Compound & Symmetry & Theory & Remark & ΔE$_{mix}$ vs. I4/mmm YAg$_2$Si$_2$ and I4/mmm YAg$_2$Ga$_2$ [meV atom⁻¹] \\
\hline
Y2Ag4GaSi3 & Amm2 & LDA & doubtful: it includes the strain energy of another functional's geometry & -9.838 \\